Computed values

formula; symmetry; case; experiment; method; remark; result
ordered Hf0.5Zr0.5SSe; P-3m1; (0001)-plane biaxial strain: +2%; -; GW (G₀W₀@PBE); -; calculated direct band gap 1.836 eV
C2SiTi3 MAX phase; -; (11-20)-plane biaxial strain: +0.75%; -; PBE; -; out-of-plane strain ε_⊥ for the (11-20) orientation -0.385 %
MgO; -; -; band gap 7.6 eV; WC; -; calculated direct band gap 4.595 eV
ordered Ge0.5Si0.5C; P3m1; under biaxial strain of +2% in the (0001) plane, other dimensions fixed; -; GW (G₀W₀@PBEsol); -; calculated direct band gap 3.885 eV
ordered Sn0.25Si0.75O2; P2/m; -; -; PBE0@PBE; -; calculated E_g 5.73 eV
N8Si3Zr3; Imm2; -; -; PET-OMat-S+D3(BJ) (machine-learned potential); -; bulk modulus K 156 GPa
Al2As2InSb; Imm2; -; -; SCAN; doubtful: it includes the strain energy of another functional's geometry; ΔE_f -0.38 eV per atom
3R-S2W; -; [11-20] axis strained uniaxially by -0.8%; unstrained S2W (3R, R3m): optical gap 2.07 eV; HSE06@PBE; -; calculated E_g 1.35 eV